Calculated properties

1. monoclinic Hf3Ti2S4Se6 in Cm: r2SCAN+D3(BJ) mean interlayer spacing ⟨d⟩ 6.031 angstrom